Compound  Symmetry  System  Functional  Remark  Substitution energy [eV]
Ge6Si5C  Pm  Bi-for-Ge substitution (Bi_Ge) (site 2 of 6), 1 out of 12  r2SCAN meta-GGA  -  1.72
PdScLa2O6  C2/m  N-for-O substitution (N_O) (4-fold site), 1 out of 18  HSE06 hybrid DFT  doubtful: the cells may differ in a second way, such as a distortion that only some of them made, so their differences needn't come from the stated change  3.19
SnGe9Si2  P-4m2  Sb-for-Sn substitution (Sb_Sn), 1 out of 4  HSE06 hybrid DFT  doubtful: it includes the strain energy of another functional's geometry  0.75
Ta4ZrC5  I4/mmm  Ti-for-Ta substitution (Ti_Ta) (site 2 of 2), 1 out of 20  r2SCAN+SOC  doubtful: it includes the strain energy of another functional's geometry  -1.00
Sb10Se3  R-3m  P substituting for Se (6-fold site), 1 in 12  HSE06+D3(BJ)  doubtful: it includes the strain energy of another functional's geometry  0.67
Ag3AsO4  R3c  P substituting for O (1-fold site), 1 in 16  PBEsol+D3  doubtful: it includes the strain energy of another functional's geometry  1.85
TaY3O7  P-1  P-for-O substitution (P_O) (site 1 of 7), 1 out of 28  HSE06 hybrid DFT  -  6.60
VMoW2S8  Imm2  P-for-S substitution (P_S) (site 3 of 4), 1 out of 16  r2SCAN-L  doubtful: it includes the strain energy of another functional's geometry  1.87